First-principles data

At the DFT-LDA level, LiSiGeAs3 (Cc) (remark: doubtful: it includes the strain energy of another functional's geometry) shows an energy of mixing from LiGe2As3 and LiSi2As3 in the Imm2 structure of -1.605 meV/atom.